Calculations on MoO2(acac)2 on Si-precovered Mo(321) (5.4 Si per nm²) (1.67 nm² cell, acac: acetylacetonate) with RPBE//rev-vdW-DF2 (remark: the same calculation in rev-vdW-DF2 missed its lab check on clean surfaces; an adsorbed state may be short-lived; the clean surface was searched harder than the layer; it binds differently on the clean surface) yield an E_ads − E_ads(clean surface), positive if weaker of 2.30 eV. Calculations on C2H5 adsorbed on the Ru(0001) surface with 1.9 preadsorbed EtCp ligands per nm² (1.59 nm² of surface per periodic cell) with rev-vdW-DF2 (remark: this method missed its lab check on clean surfaces; the clean surface's cell may differ in width) yield an E_ads − E_ads(clean surface), positive if weaker of 0.36 eV. Calculations on HCHO adsorbed at Rh(111) with 2.5 nm⁻² of pre-adsorbed Me-amd (1.57 nm² cell, Me-amd: N,N'-dimethylacetamidinate) with optB88-vdW//rev-vdW-DF2 (remark: the same calculation in rev-vdW-DF2 missed its lab check on clean surfaces; the clean surface's cell may differ in width) yield an E_ads − E_ads(clean surface), positive if weaker of -0.11 eV.